| Crystal | Case | Method | Remark | Result |
|---|---|---|---|---|
| gaseous In(NCO)3 | name: tris(isocyanato)indium | binary-encounter-Bethe (BEB) theory on G0W0 levels//ωB97X-D3(BJ) | not checked against measurements | electron kinetic energy at the ionisation cross-section peak (E_peak) 94 eV |
| third transition state (TS3) in the aqueous H2O2 oxidation of the Al-As bond of the Al(OH)2(H2O)-AsH2 cluster model of AlAs | 3 further explicit waters, etchant at 1 mol/L, multistep oxidation; at this point: As-O forms, Al-As breaks, O-O breaks and H transfer | ωB97M-V/SMD//B3LYP-D4 | - | Wiberg bond index of the Al–As bond to the leaving group 0.58; IAO partial charge of the central Al 1.33 e; intrinsic atomic orbital (IAO) charge of the departing arsenic -0.31 e |
| monoclinic ZrO2 | bismuth-on-zirconium substitution, net spin moment: 1 μB for charge 0, 0 μB for charge -1 | HISS | one charge is never the lowest (negative U); the host also self-traps holes; such barriers missed their lab check, and real ones can be far lower | Eb,p (classical, CC diagram, q = -1 before capture) 0.59 eV; Marcus barrier for hole capture in charge state -1 0.41 eV |
| Co interstitial in a-MgAl2O4 | charge -1, Fermi level at the gap centre, ⟨lowest-energy site⟩ averaged over the simulation cells | PBEsol on r2SCAN geometries | not checked against measurements; a learned potential made the glass | solution energy relative to bulk Co 4.90 eV; solution energy relative to an isolated Co atom -0.92 eV |
| amorphous HfO2 between Ti3AlC(001) electrodes | O atom (bonded to 1 Ti at 2.00 Å and 2 Hf at 2.00 to 2.04 Å; 4.1 Å from the defect's centre; 2.0 Å into the amorphous HfO2 from the electrode's outer plane) at a C vacancy (2.0 Å into the electrode from the electrode's outer plane) in a stack | DFT (r2SCAN) | one small model of the interface; the stack's own moments are left out | oxygen net charge from Bader partitioning of the ground-state density -1.36 e; electron gain Δn at the core-hole site (bands within ~1 eV of EF) -0.03 |
| lone Ru adatom on 1.5% biaxially compressed Au(111) | - | transition-state theory on RPBE with r2SCAN+rVV10's prefactor | not checked against measurements; only a scale, as the barrier is under 3 kT | hop frequency per pathway in the easiest direction at 25 °C 2.5e+11 s⁻¹; hop frequency per pathway in the easiest direction at 100 °C 3.9e+11 s⁻¹; hop frequency per pathway in the easiest direction at 250 °C 6.4e+11 s⁻¹; hop frequency per pathway in the easiest direction at 400 °C 8.5e+11 s⁻¹ |
| 4H-SiC(0001), with one OH on each top Si atom | ordered monolayer of the aminosilane C11H19NSi (O-H* + R-SiMe2(NMe2) → O-SiMe2R* + HNMe2, R = benzyl), 1-molecule cell, 2.04 molecules/nm² | BEEF-vdW on rev-vdW-DF2 geometries | this kind of calculation missed its lab check; on the hexagonally stacked one of this polytype's two terraces; such changes were mostly too negative; the uncoated slab has two close forms, which differ in work function | work function shift ΔΦ on coating (vacuum-level step, excluding band bending) 0.28 eV |
| amorphous In-Ga-Zn oxide (In:Ga:Zn = 3:1:1) | Zn atom (bonded to 4 O; 2.93 Å from the defect) at an O vacancy (charge +2; the missing O was bonded to 2 In and 2 Zn; nearest metals In at 2.0 Å, In at 2.2 Å, Zn at 2.6 Å, Zn at 2.9 Å and Zn at 3.1 Å) | LAK on r2SCAN geometries | such values missed their lab check; a learned potential made the glass; includes a lasting rearrangement of the glass | ⁶⁷Zn NQCC (C_Q) -29.7 MHz |